Relaxed structures from a DFT study of one Nb atom on free-standing monolayer 1H-WS2 with a vacancy of one W and all its six S neighbours

They can include metastable forms and reference structures, such as a clean host or a free molecule. Learned potentials proposed many of the starting structures, and made any amorphous part.

A slab (NbS48W26, net moment 3 μB), relaxed in r2SCAN+rVV10:
75
Lattice="14.2655 8.2362 0 -14.2655 8.2362 0 0 0 17" pbc="T T F"
S 9.451 7.201 6.71
S -3.297 12.81 6.709
S -2.765 1.69 6.849
S -1.475 4.55 6.839
S 1.542 4.573 6.828
S -9.526 7.273 6.827
S 6.312 7.307 6.837
S -4.774 10.038 6.837
S 8.034 10.043 6.834
S -1.544 10.159 6.834
S -6.44 12.746 6.829
S 3.211 12.908 6.836
S 0.087 13.22 6.85
S -7.844 4.541 6.854
S -4.652 4.469 6.865
S 4.672 4.5 6.856
S -6.315 7.272 6.854
S -3.128 7.311 6.854
S 0.017 7.396 6.855
S 3.147 7.354 6.854
S -11.402 9.881 6.888
S -8.025 10.021 6.856
S 4.774 10.095 6.853
S 1.551 10.196 6.864
W 11.075 7.98 8.222
W -1.812 13.826 8.222
W -4.826 13.678 8.347
W -1.238 2.818 8.419
W 1.352 2.845 8.406
W -6.258 5.431 8.416
W -9.442 5.474 8.419
W -3.103 5.45 8.408
W 0.026 5.545 8.42
W 3.141 5.495 8.41
W 6.277 5.451 8.397
W -11.116 7.972 8.405
W -7.929 8.196 8.41
W -4.736 8.211 8.407
W 7.958 8.209 8.361
W -1.567 8.303 8.41
W 1.581 8.324 8.416
W 4.749 8.253 8.406
W 9.686 10.837 8.381
W -9.647 10.894 8.41
W -6.399 10.935 8.397
W -3.17 11.012 8.361
W 3.176 11.049 8.406
W 6.414 10.951 8.409
W -0.03 11.194 8.38
W 1.832 13.979 8.419
S -4.642 4.442 9.942
S 6.346 7.308 9.94
S 11.664 9.663 9.933
S -11.406 9.878 9.924
S 8.052 10.014 9.934
S -4.756 10.067 9.94
S -1.559 10.192 9.934
S 1.533 10.22 9.941
S -6.403 12.768 9.945
S -0.058 13.504 9.931
S -7.841 4.532 9.978
S -1.493 4.534 9.985
S 4.686 4.506 9.956
S 1.55 4.563 9.994
S -9.53 7.284 9.994
S -6.311 7.28 9.968
S -3.131 7.315 9.963
S 9.553 7.252 9.979
S 0.012 7.404 9.979
S 3.155 7.354 9.969
S -8.013 10.029 9.956
S 4.775 10.091 9.962
S -3.201 12.872 9.979
S 3.188 12.901 9.984
Nb -2.22 15.187 10.291

A slab (NbS48W26, net moment 3 μB), relaxed in r2SCAN+rVV10:
75
Lattice="14.2655 8.2362 0 -14.2655 8.2362 0 0 0 17" pbc="T T F"
S -2.948 1.718 6.779
S 1.542 4.444 6.804
S -4.708 4.533 6.813
S -1.518 4.479 6.779
S 4.751 4.544 6.764
S -7.921 4.593 6.811
S 7.95 4.591 6.789
S -6.356 7.329 6.81
S -3.141 7.318 6.804
S 0.017 7.317 6.811
S 3.168 7.304 6.81
S 6.374 7.334 6.795
S -9.647 7.351 6.805
S 9.64 7.354 6.781
S -7.955 10.08 6.764
S -4.728 10.09 6.795
S -1.532 10.128 6.811
S 1.571 10.13 6.813
S 4.767 10.095 6.804
S 8.004 10.082 6.812
S -3.078 12.908 6.781
S 3.12 12.92 6.779
S 0.013 13.062 6.779
S 2.916 1.684 6.901
W -1.353 2.637 8.312
W 4.719 2.725 8.292
W 3.166 5.42 8.345
W 6.348 5.489 8.346
W 9.572 5.527 8.337
W 11.303 8.126 8.328
W 7.993 8.245 8.347
W -7.989 8.269 8.345
W -6.338 10.991 8.346
W -3.129 11.036 8.347
W -1.577 13.963 8.328
W 1.606 13.984 8.312
W 1.313 2.602 8.389
W -4.628 2.696 8.361
W 0.023 5.445 8.362
W -9.539 5.535 8.362
W -6.319 5.484 8.362
W -3.125 5.457 8.353
W -11.357 8.074 8.389
W -4.742 8.248 8.355
W 4.772 8.243 8.355
W -1.558 8.261 8.363
W 1.589 8.258 8.362
W 3.163 11.039 8.353
W 6.375 10.993 8.363
W 0.02 11.117 8.36
Nb 0.087 0.051 8.977
S -2.848 1.664 9.915
S -1.526 4.447 9.882
S 1.571 4.424 9.906
S -4.7 4.537 9.908
S 4.74 4.512 9.882
S -7.926 4.596 9.918
S 7.96 4.596 9.894
S -6.363 7.342 9.901
S -3.145 7.314 9.91
S 0.017 7.312 9.918
S 3.177 7.292 9.901
S 6.379 7.327 9.903
S -9.65 7.385 9.906
S 9.655 7.353 9.885
S -7.989 10.086 9.882
S -4.731 10.098 9.903
S -1.544 10.14 9.908
S 1.579 10.135 9.908
S 4.761 10.093 9.91
S 8.008 10.066 9.908
S -3.071 12.922 9.884
S 3.088 12.928 9.882
S 0.017 13.175 9.915
S 1.897 1.096 10.236

A slab (NbS48W26, net moment 3 μB), relaxed in r2SCAN+rVV10:
75
Lattice="14.2655 8.2362 0 -14.2655 8.2362 0 0 0 17" pbc="T T F"
S -0.001 14.282 6.765
S -1.541 4.437 7.114
S 1.539 4.437 7.114
S -4.713 4.505 7.091
S 4.712 4.505 7.091
S -9.653 7.335 7.118
S -6.361 7.304 7.089
S -3.156 7.286 7.095
S -0.001 7.282 7.105
S 3.155 7.286 7.095
S 6.359 7.304 7.089
S 9.651 7.335 7.118
S -11.401 9.872 7.084
S 11.4 9.872 7.084
S -7.988 10.039 7.091
S 7.987 10.039 7.091
S -4.727 10.077 7.098
S -1.538 10.114 7.116
S 1.536 10.114 7.116
S 4.725 10.077 7.098
S -6.324 12.803 7.081
S 6.323 12.803 7.081
S -3.047 12.902 7.094
S 3.045 12.902 7.094
Nb -0.001 16.372 8.021
W -6.333 5.456 8.636
W 6.332 5.456 8.636
W -7.979 8.215 8.646
W -4.753 8.22 8.643
W 4.751 8.22 8.643
W 7.977 8.215 8.646
W -9.618 10.898 8.638
W 9.617 10.898 8.638
W -6.358 10.968 8.637
W 6.356 10.968 8.637
W -4.704 13.731 8.638
W 4.703 13.731 8.638
W -1.598 14.034 8.612
W 1.596 14.034 8.612
W -1.386 2.622 8.67
W 1.385 2.623 8.67
W -3.145 5.429 8.652
W -0.001 5.421 8.661
W 3.143 5.43 8.652
W -11.307 8.09 8.688
W 11.306 8.09 8.688
W -1.58 8.232 8.652
W 1.578 8.232 8.652
W -3.112 11.022 8.654
W -0.001 11.026 8.707
W 3.11 11.022 8.654
S -0.001 13.103 10.098
S -1.549 4.449 10.218
S 1.547 4.449 10.218
S -4.729 4.501 10.187
S 4.728 4.501 10.187
S -9.629 7.312 10.221
S -6.359 7.299 10.195
S -3.165 7.287 10.204
S -0.001 7.294 10.209
S 3.163 7.288 10.204
S 6.358 7.299 10.195
S 9.627 7.312 10.221
S -11.306 9.932 10.219
S 11.305 9.931 10.219
S -7.987 10.049 10.186
S 7.986 10.048 10.186
S -4.742 10.078 10.189
S -1.56 10.087 10.235
S 1.558 10.087 10.234
S 4.741 10.078 10.189
S -6.329 12.8 10.188
S 6.328 12.8 10.188
S -3.079 12.916 10.196
S 3.077 12.916 10.196

A slab (S48W26), relaxed in r2SCAN+rVV10:
74
Lattice="14.2655 8.2362 0 -14.2655 8.2362 0 0 0 17" pbc="T T F"
S 3.055 1.764 6.938
S 1.574 4.502 6.909
S 4.775 4.573 6.905
S 7.944 4.588 6.947
S -9.58 7.35 6.909
S 9.586 7.328 6.941
S -7.918 10.086 6.905
S -3.127 12.875 6.941
S -2.857 1.675 7.011
S -4.663 4.532 6.984
S -1.473 4.492 6.962
S -7.892 4.605 6.979
S -6.308 7.325 6.961
S -3.103 7.312 6.98
S 0.042 7.336 6.979
S 3.189 7.348 6.961
S 6.375 7.354 6.959
S -4.709 10.081 6.959
S -1.513 10.143 6.982
S 4.781 10.13 6.98
S 8.026 10.092 6.982
S 1.593 10.169 6.984
S 3.153 12.952 6.962
S 0.021 13.162 7.011
W 4.732 2.733 8.412
W -4.604 2.699 8.528
W -1.25 2.744 8.513
W 1.476 2.726 8.457
W -6.282 5.494 8.527
W -3.077 5.454 8.533
W 0.066 5.463 8.532
W 3.188 5.453 8.484
W 6.35 5.498 8.503
W 9.534 5.505 8.516
W -9.502 5.563 8.532
W 11.178 8.039 8.511
W -11.167 8.152 8.457
W -4.715 8.245 8.521
W 7.983 8.25 8.522
W -7.95 8.272 8.484
W -1.531 8.273 8.535
W 1.616 8.286 8.527
W 4.782 8.268 8.521
W -6.329 10.988 8.503
W -3.13 11.026 8.523
W 6.398 11.012 8.535
W 0.035 11.137 8.528
W 3.184 11.082 8.533
W -1.715 13.899 8.511
W 1.751 14.019 8.513
S 0.723 0.418 8.779
S -2.845 1.678 10.034
S 4.74 4.508 10.025
S -7.992 10.089 10.025
S 0.03 13.171 10.034
S 1.649 4.412 10.061
S -4.666 4.534 10.077
S -1.464 4.481 10.094
S -7.888 4.618 10.09
S 7.929 4.579 10.069
S -3.114 7.317 10.081
S 0.055 7.333 10.09
S 3.196 7.31 10.06
S 6.371 7.334 10.072
S 9.595 7.327 10.095
S -6.338 7.351 10.06
S -9.621 7.46 10.061
S -4.729 10.088 10.072
S 4.778 10.118 10.081
S 8.03 10.083 10.076
S -1.519 10.151 10.076
S 1.593 10.166 10.077
S -3.123 12.884 10.095
S 3.148 12.965 10.094
